heavily lead-doped GaN (P63mc, 6.25% of the gallium replaced, 2.7×10²¹ dopant atoms/cm³), periodic charge-neutral doping, pristine r2SCAN lattice constants, SOC not included by DFT (r2SCAN) (remark: not checked against measurements; its carriers are neither clearly free nor bound; the conduction band edge is ill-defined) → shift on doping of the lowest level into which the conduction band edge splits (majority spin) -0.936 eV, spectral weight of the lowest level into which the conduction band edge splits (majority spin) 62 %, shift on doping of the second-lowest level into which the conduction band edge splits (majority spin) 0.721 eV, spectral weight of the second-lowest level into which the conduction band edge splits (majority spin) 36 %
interstitial Fe impurity in hydrogenated silicon carbonitride dielectric (amorphous SiCN:H, [H] = 39 at.%), defect charge -1, E$_{F}$ at mid-gap, mean over cells (lowest-energy site in each) by PBEsol on r2SCAN geometries (remark: not checked against measurements; the glass is a bond-switching model; this method may prefer other sites) → solution energy (against bulk Fe) 3.16 eV, solution energy (against a free Fe atom) -2.49 eV
1.6 H atoms nm⁻² on initially bare Si$_{0.5}$Ge$_{0.5}$(100) with p(2×2) buckled dimers, surface area of 1.23 nm² per cell by r2SCAN+rVV10 (remark: one random arrangement of the alloy; this method missed its lab check on level shifts) → highest occupied level of the slab's upper half (relative to vacuum) -5.18 eV, lowest unoccupied level of the slab's upper half (relative to vacuum) -4.66 eV
gaseous Mo(CO)4(PH3), name: tetracarbonyl(phosphine)molybdenum by G0W0@ωB97X-D3(BJ)//ωB97X-D3(BJ) (remark: not checked against measurements) → binding energy of occupied level 1 (counted from the highest, with levels of like energy grouped) 7.7 eV, binding energy of occupied level 2 (counted from the highest, with levels of like energy grouped) 7.9 eV, binding energy of occupied level 3 (counted from the highest, with levels of like energy grouped) 11.6 eV, binding energy of occupied level 4 (counted from the highest, with levels of like energy grouped) 13.4 eV, binding energy of occupied level 5 (counted from the highest, with levels of like energy grouped) 14.2 eV, binding energy of occupied level 6 (counted from the highest, with levels of like energy grouped) 14.3 eV
am-InGaZnO$_{4}$ with a surface OH concentration of 6.9 per nm², N atom (in C12H33N4Zr; bonded to H, 2 C and Zr) of reacted Zr(NEtMe)4 (turned into C12H33N4Zr (with H from the slab, on Ga and O)), coverage = 0.43/nm2 by HSE06 ΔSCF on r2SCAN+rVV10 geometries (remark: not checked against measurements; one small patch, and a learned potential made the glass; the surface is metastable, as it has a lower form; other products may be lower) → core-level N 1s binding-energy shift (relative to N bonded to 2 C and Zr in gaseous Zr(NEtMe)4) 1.78 eV
gas-phase formation of Rh(CH$_{2}$CHCH$_{2}$)$_{2}$(PH$_{2}$) and CH$_{3}$CHCH$_{2}$ from Rh(CH$_{2}$CHCH$_{2}$)$_{3}$ and PH$_{3}$ by protonolysis by transition-state theory with Eckart tunneling on ωB97M-V//ωB97X-D3(BJ) (remark: this method missed its lab check on rates) → log10 of the reaction probability per collision (100 °C, high-pressure limit) -11.8, log10 of the reaction probability per collision (200 °C, high-pressure limit) -10.5, log10 of the reaction probability per collision (300 °C, high-pressure limit) -9.5, log10 of the reaction probability per collision (400 °C, high-pressure limit) -8.8
gaseous W(CH3)4(NH2)2 by ωB97X-D3(BJ) → dipole moment 1.79 D
rhombohedral Bi$_{2}$Te$_{3}$ in R$\bar{3}$m, Ti substituting for Bi by r2SCAN+rVV10 → unpaired electrons (charge +1) 0.0, unpaired electrons (charge 0) 1, local moment on the Ti atom (charge 0, in its PAW sphere) 0.94 μB
wurtzite Al$_{0.67}$Sc$_{0.33}$N with 8.33% Zn on the cation sublattice and 8.33% O on the anion sublattice, zero pressure, single Al$_{28}$Sc$_{16}$Zn$_{4}$N$_{44}$O$_{4}$ SQS realization, uniform (no nucleation or domain walls) switching through the layered hexagonal structure by r2SCAN+rVV10 → spontaneous polarization (half the charge switched along c) 100.8 μC/cm², mean travel of the anions relative to the cations 0.991 Å, effective charge of an anion over its travel -2.93 e
polar orthorhombic (Pca21) ZrO2 with Y on 3.12% of the cation sites and Cl on 1.56% of the anion sites, stress-free, one quasi-random Zr31YO63Cl cell, single domain, axis 1 the long one and 3 along the polarization as counted from fluorite by hybrid DFT (HSE06) (remark: not checked against measurements) → elastic constant C44 87 GPa, elastic constant C55 78 GPa, elastic constant C66 116 GPa
OH-terminated a-SiO$_{2}$ with 4.1 HF/nm² adsorbed (rearranged structure), surface area of 1.45 nm² per cell by r2SCAN+rVV10 (remark: a rebuilt layer, which a real surface needn't reach; one patch of a glass that a learned potential made) → number of broken back bonds in the cell 6
clean Ir(111), Al atom (bonded to H and 2 C) of intact adsorbed AlHMe2, coverage = 0.98/nm2 by r2SCAN+rVV10 (remark: at best metastable, as a reacted form is lower) → bond length Al-H 1.58 Å, shortest bond length Al-C 1.94 Å, longest bond length Al-C 1.98 Å, height above the adsorbate-free surface's top heavy atom 4.2 Å
gas-phase formation of WO(CH$_{3}$O)$_{2}$Cl$_{2}$ and HCl from WO(CH$_{3}$O)Cl$_{3}$ and CH$_{3}$OH by protonolysis by CCSD(T)//ωB97X-D3(BJ) (remark: the same calculation in ωB97M-V missed its lab check on transition metals' reaction enthalpies) → reaction enthalpy at 298 K -29.8 kJ/mol
4H-SiC in P6$_{3}$mc, C-on-Si antisite defect next to Ti substituting for Si, 4H structure, charge state -1, defect point group C1 by PBEsol at r2SCAN's lattice → mean distance from C to 2 C neighbours (for the defect's C, 96-site cell, one k-point) 1.620 Å
ligand redistribution YCl$_{3}$(g) + SiH$_{2}$I$_{2}$(g) → YCl$_{2}$I(g) + SiH$_{2}$ClI(g) by ωB97M-V//ωB97X-D3(BJ) (remark: not checked against measurements) → activation enthalpy at 298 K (from separated reactants, singlet path) 11.0 kJ/mol
wurtzite GaN, Sb substituting for Ga, defect charge +1, spin moment 1 μ$_{B}$, n$_{def}$ = 1×10²⁰ cm⁻³, scattering by free carriers excluded, direction-averaged by r2SCAN + T-matrix and Boltzmann transport (remark: this method missed its lab check on dopants that give free carriers; the defect's scattering is probably a little low; leaves out scattering by the defect's spin or reorientation) → reduction of the lattice thermal conductivity at 300 K 72 %, added thermal resistivity at 300 K 11 m K/kW
cubic Y$_{2}$O$_{3}$ in Ia$\bar{3}$, Zr substituting for Y next to an interstitial H atom, charge state -1, total spin 1/2, Y site with CN = 6 (avg. Y–O 2.28 Å), point group ≈ C1 by hybrid DFT (HSE06) → net spin on all the H atoms 0.00 electrons, net spin on all the O atoms 0.36 electrons, net spin on all the Y atoms 0.21 electrons, net spin on all the Zr atoms 0.43 electrons
TiBr$_{4}$* on Al-terminated Al$_{3}$Ti(110) precovered by CH$_{3}$CH(CH$_{2}$)CH$_{3}$* at 3.6 nm⁻², in-plane cell area 1.4 nm² by r2SCAN+rVV10//rev-vdW-DF2 (remark: the same calculation in rev-vdW-DF2 missed its lab check on clean surfaces; the program warned about an electronic state; an adsorbed state may be short-lived; may include the slab's own magnetism; it binds differently on the clean surface) → change in adsorption energy from the clean surface (positive if weaker) 1.80 eV
a-In–Ga–Zn–O with cation ratio In:Ga:Zn = 1:1:2, H atom (neighbours Zn at 1.63 Å (which has 3 O), Zn at 1.82 Å (3 O); nearest O at 2.77 and 2.79 Å) at an O vacancy holding one H (charge 0; as H on metal; the missing O was bonded to 1 In and 2 Zn; nearest metals Zn at 1.7 Å, Zn at 2.0 Å, In at 2.3 Å, Zn at 3.0 Å and Zn at 3.1 Å) by LAK on r2SCAN geometries (remark: not checked against measurements; a learned potential made the glass; this form is never the stable one in HSE06) → isotropic ¹H hyperfine coupling 37.7 MHz, principal ¹H hyperfine value (smallest in size) 35.1 MHz, principal ¹H hyperfine value (middle in size) 35.8 MHz, principal ¹H hyperfine value (largest in size) 42.3 MHz
Si$_{4}$O$_{5}$N$_{2}$ on (001)-oriented Si, Si atom (bonded to 2 O at 1.62 to 1.63 Å and 2 Si at 2.37 to 2.42 Å; bonded to the added O; 0.9 Å into the Si from the interface) at a regular Si-Si bond with added O (charge 0; 0.9 Å into the Si from the interface) in a stack by hybrid DFT (HSE06) (remark: one small model of the interface) → intrinsic-atomic-orbital (IAO) charge of Si (ground state) 1.06 e
Sc-doped antipolar orthorhombic Pbca Hf$_{0.5}$Zr$_{0.5}$O$_{2}$ with 12.5% Sc on the cation sites and 3.12% charge-compensating O vacancies on the O sites, coherent with the (001) plane of the polar phase at 0% biaxial strain, in its own most stable orientation, one SQS supercell (Hf$_{14}$Zr$_{14}$Sc$_{4}$O$_{62}$) by r2SCAN+rVV10 (remark: not checked against measurements) → shortest edge of the pseudocubic cell 5.044 Å, middle edge of the pseudocubic cell 5.080 Å, longest edge of the pseudocubic cell 5.216 Å
TiSi$_{2}$O$_{6}$ with an amorphous structure, reaction Ti-O + NH3 → Ti-NH2 + H-O of one molecule with one Ti-O bond, scission of one typical 1.79 Å bond, first shell of attacked Ti: 4 O, of departing O: 1 Si + 1 Ti, O-centered angle involving this bond 129° by r2SCAN+rVV10 (remark: a learned potential made the glass; other bonds change too; the attacked bond doesn't fully break) → zero-point correction to the reaction energy (from the free gas and the empty glass) 0.10 eV
a-In–Ga–Zn–O with cation ratio In:Ga:Zn = 4:1:1, O atom (neighbours In at 2.18 Å (which has 5 O), In at 2.26 Å (5 O), In at 2.31 Å (6 O), In at 2.35 Å (5 O); 2.15 Å from the defect) at an O vacancy (charge +2; the missing O was bonded to 2 In and 1 Zn; nearest metals Zn at 1.9 Å, In at 1.9 Å, In at 2.3 Å, In at 3.1 Å and In at 3.2 Å), 1 eV broadening, energies calibrated against the measured ZnO peak by LAK with a full core hole on r2SCAN geometries (remark: not checked against measurements; a learned potential made the glass) → peak cross-section of the O K-edge absorption (1st of 2 peaks) 1.14 Mb, peak cross-section of the O K-edge absorption (2nd of 2 peaks) 0.76 Mb
amorphous In-Ga-Zn oxide (In:Ga:Zn = 2:3:1), Ga atom (bonded to 5 O; 2.46 Å from the defect) at interstitial H (charge +1; as a hydroxyl; nearest metals Ga at 2.4 Å, Ga at 2.5 Å, Ga at 3.2 Å, Ga at 3.2 Å and In at 3.5 Å) by LAK on r2SCAN geometries (remark: such values missed their lab check; a learned potential made the glass; includes a lasting rearrangement of the glass; the sign means little, as η is near 1) → quadrupole coupling C_Q of ⁷¹Ga -15.9 MHz
fivefold site on the (100) surface of ScF$_{3}$, reaction Sc(NMe2)3* → Sc vacancy + Sc(NMe2)3(g) at a top Sc atom (originally bonded to 5 F), surface area of 1.62 nm² per cell by r2SCAN+rVV10 (remark: not checked against measurements; a state may be metastable; includes a rearrangement of the surface; the vacancy's form may be peculiar to r2SCAN+rVV10) → desorption energy of the etch product 5.27 eV
lone Ta adatom on 1.5% biaxially compressed Cu(100) by transition-state theory on PBEsol with r2SCAN+rVV10's prefactor (remark: not checked against measurements; functionals disagree on its spin) → rate per path of hopping in the easiest direction (25 °C) 0.085 s⁻¹, rate per path of hopping in the easiest direction (100 °C) 44 s⁻¹, rate per path of hopping in the easiest direction (250 °C) 54000 s⁻¹, rate per path of hopping in the easiest direction (400 °C) 2.8e+06 s⁻¹
bare monoclinic HfO2(001), surface Hf atom (bonded to 4 O, and to O and F of the adsorbate; 0.8 Å below the adsorbate-free surface's top heavy atom) beside intact adsorbed hexafluoroacetylacetone (enol), coverage 0.95 per nm² by r2SCAN ΔSCF on r2SCAN+rVV10 geometries (remark: its lab check passed, but had no case like this; the surface is metastable, as it has a lower form; at best metastable, as a reacted form is lower; a bond of the surface opens; less sure for a transition metal in a compound) → core-level Hf 4f7/2 binding-energy shift (relative to the substrate's own line) 0.32 eV, initial-state part of the Hf 4f7/2 shift (relative to the substrate's own line) 0.10 eV, final-state (screening) part of the Hf 4f7/2 shift (relative to the substrate's own line) 0.22 eV
MnCl$_{2}$(s) in R-3m, etch reaction MnCl2(s) + 2 CH3CN(g) → MnCl2(CH3CN)2(g) by rev-vdW-DF2//r2SCAN+rVV10 (remark: only r2SCAN+rVV10 has a lab check's verdict) → overall reaction energy per atom removed 0.45 eV
clean Al(111), band of the C-H stretch of CH bonded to Al and two C (mixed with the C-H stretch of CH bonded to two C; one mode per cell) at the reacting site after the step RuCp2 → Ru(C5H5)* + C5H5*, in-plane cell area of 1.1 nm² by rev-vdW-DF2 (remark: not checked against measurements; the product may have lower forms) → infrared intensity (per cell, field normal to the surface) 0.0 km/mol
one bromine atom on free-standing monolayer hexagonal BN with a six-atom pore (one missing hexagon) by r2SCAN+rVV10 (remark: r2SCAN+rVV10 missed the one such barrier measured; the atom falls into the opening, which then holds it; leaving the opening costs more) → barrier to pass through the sheet from where it lands 0.00 eV
gas-phase dissociative electron attachment e⁻ + SbCl2(NEtMe) → SbCl(NEtMe) + Cl⁻ by CCSD(T)//ωB97X-D3(BJ) (remark: not checked against measurements) → thermochemical threshold energy at 0 K -0.02 eV
interstitial Rh in amorphous La$_{2}$Si$_{2}$O$_{7}$, defect charge -1, E$_{F}$ at mid-gap, mean over cells (lowest-energy site in each) by PBEsol on r2SCAN geometries (remark: not checked against measurements; a learned potential made the glass) → solution energy (against bulk Rh) 3.10 eV, solution energy (against a free Rh atom) -3.58 eV